Simulation summary

DFT (r2SCAN) run on orthorhombic antipolar Hf0.5Zr0.5O2 (space group No. 61, Pbca) containing lanthanum on 6.25% of its cation sites and charge-balancing oxygen vacancies on 1.56% of its O sites, in-plane cell vectors of the polar phase's (001) plane scaled by 0% biaxial strain, own orientation of lowest energy, one special quasi-random Hf15Zr15La2O63 cell (remark: not checked against measurements) finished: shortest edge of the pseudocubic cell = 5.078 Å, middle edge of the pseudocubic cell = 5.111 Å, longest edge of the pseudocubic cell = 5.298 Å
r2SCAN+rVV10 run on Hf0.5Zr0.5O2:Al,F (P21/c monoclinic) with 3.12% cation-site Al and 1.56% anion-site F, unstressed, disorder represented by a single Zr16Hf15AlO63F quasirandom cell (remark: not checked against measurements) finished: shortest edge of the pseudocubic cell = 5.108 Å, middle edge of the pseudocubic cell = 5.185 Å, longest edge of the pseudocubic cell = 5.293 Å
DFT (PBEsol) run on Ca:ZrO2, tetragonal P42/nmc, 3.12% cation-site substitution with 1.56% compensating and 1.56% additional uncompensated O-site vacancies, unstressed, disorder represented by a single Zr31CaO62 quasirandom cell (remark: not checked against measurements) finished: shortest edge of the pseudocubic cell = 5.075 Å, middle edge of the pseudocubic cell = 5.078 Å, longest edge of the pseudocubic cell = 5.163 Å
DFT (PBEsol) run on tetragonal P42/nmc ZrO2 with Ba substituting 3.12% of the cation sites and charge-compensating vacancies on 1.56% of the O sites, in-plane cell vectors of the polar phase's (001) plane scaled by -3% biaxial strain, own orientation of lowest energy, one special quasi-random Zr31BaO63 cell (remark: not checked against measurements) finished: shortest edge of the pseudocubic cell = 4.901 Å, middle edge of the pseudocubic cell = 5.118 Å, longest edge of the pseudocubic cell = 5.252 Å
DFT (LDA) run on P21/c ZrO2 with 6.25% of the cations replaced by Ge, in-plane cell vectors of the polar phase's (001) plane scaled by +2% biaxial strain, own orientation of lowest energy, one special quasi-random Zr30Ge2O64 cell (remark: not checked against measurements) finished: shortest edge of the pseudocubic cell = 5.073 Å, middle edge of the pseudocubic cell = 5.098 Å, longest edge of the pseudocubic cell = 5.333 Å
DFT (r2SCAN) run on Hf0.75Zr0.25O2 with the monoclinic P21/c structure, Sr acceptors on 6.25% of the cation sublattice, O-site vacancies (3.12%) providing charge compensation, unstressed, disorder represented by a single Hf23Zr7Sr2O62 quasirandom cell (remark: not checked against measurements) finished: shortest edge of the pseudocubic cell = 5.131 Å, middle edge of the pseudocubic cell = 5.232 Å, longest edge of the pseudocubic cell = 5.316 Å
r2SCAN+rVV10 run on antipolar o-HfO2 (Pbca), coherent with the (101) plane of the polar phase at -1% biaxial strain, in its own most stable orientation (remark: not checked against measurements) finished: shortest edge of the pseudocubic cell = 4.968 Å, middle edge of the pseudocubic cell = 5.038 Å, longest edge of the pseudocubic cell = 5.212 Å
DFT (PBEsol) run on orthorhombic antipolar HfO2 (space group No. 61, Pbca) containing lanthanum on 12.5% and tungsten on 6.25% of its cation sites, unstressed, disorder represented by a single Hf26La4W2O64 quasirandom cell (remark: not checked against measurements) finished: shortest edge of the pseudocubic cell = 5.076 Å, middle edge of the pseudocubic cell = 5.120 Å, longest edge of the pseudocubic cell = 5.279 Å
r2SCAN+rVV10 run on HfO2 in the monoclinic P21/c phase with cation-site fractions of 12.5% La and 6.25% Ti and a compensating O-site vacancy fraction of 3.12%, unstressed, disorder represented by a single Hf26La4Ti2O62 quasirandom cell (remark: not checked against measurements) finished: shortest edge of the pseudocubic cell = 5.143 Å, middle edge of the pseudocubic cell = 5.200 Å, longest edge of the pseudocubic cell = 5.324 Å
DFT (PBEsol) run on antipolar orthorhombic (Pbca) Hf0.5Zr0.5O2 where W fills 6.25% and charge-compensating vacancies fill 3.12% of the cation sites, unstressed, disorder represented by a single Zr15Hf14W2O64 quasirandom cell (remark: not checked against measurements) finished: shortest edge of the pseudocubic cell = 5.001 Å, middle edge of the pseudocubic cell = 5.045 Å, longest edge of the pseudocubic cell = 5.224 Å
r2SCAN+rVV10 run on tetragonal (P42/nmc) HfO2 with Ce on 6.25% of the cation sites, clamped to the polar phase's (111) plane at +1% biaxial strain, in its own lowest orientation, one quasi-random Hf30Ce2O64 cell (remark: not checked against measurements; the tetragonal cell is distorted, and is tetragonal only on average) finished: shortest edge of the pseudocubic cell = 5.081 Å, middle edge of the pseudocubic cell = 5.096 Å, longest edge of the pseudocubic cell = 5.228 Å
DFT (PBEsol) run on monoclinic (P21/c) ZrO2 with N on 3.12% of the anion sites and compensating vacancies on 1.56% of the O sites, clamped to the polar phase's (111) plane at -2% biaxial strain, in its own lowest orientation, Zr32O61N2 cell (remark: not checked against measurements; the monoclinic phase is strongly distorted) finished: shortest edge of the pseudocubic cell = 5.063 Å, middle edge of the pseudocubic cell = 5.158 Å, longest edge of the pseudocubic cell = 5.341 Å
DFT (LDA) run on monoclinic (P21/c) Hf0.5Zr0.5O2 with S on 6.25% of the anion sites, unstressed, disorder represented by a single Hf16Zr16O60S4 quasirandom cell (remark: not checked against measurements) finished: shortest edge of the pseudocubic cell = 5.114 Å, middle edge of the pseudocubic cell = 5.164 Å, longest edge of the pseudocubic cell = 5.251 Å
DFT (LDA) run on monoclinic (P21/c) Hf0.5Zr0.5O2 with La on 18.8% of the cation sites and compensating vacancies on 4.69% of the O sites, stress-free, one quasi-random Hf13Zr13La6O61 cell (remark: not checked against measurements) finished: shortest edge of the pseudocubic cell = 5.184 Å, middle edge of the pseudocubic cell = 5.211 Å, longest edge of the pseudocubic cell = 5.316 Å
r2SCAN+rVV10 run on tetragonal (P42/nmc) Hf0.25Zr0.75O2 with uncompensated vacancies on 4.69% of the O sites, stress-free, one quasi-random Zr24Hf8O61 cell (remark: not checked against measurements) finished: shortest edge of the pseudocubic cell = 5.063 Å, middle edge of the pseudocubic cell = 5.070 Å, longest edge of the pseudocubic cell = 5.177 Å
DFT (r2SCAN) run on tetragonal ZrO2:Y,W (P42/nmc, 12.5% Y and 6.25% W relative to all cations), unstressed, disorder represented by a single Zr26Y4W2O64 quasirandom cell (remark: not checked against measurements; the tetragonal cell is distorted, and is tetragonal only on average) finished: shortest edge of the pseudocubic cell = 5.116 Å, middle edge of the pseudocubic cell = 5.141 Å, longest edge of the pseudocubic cell = 5.260 Å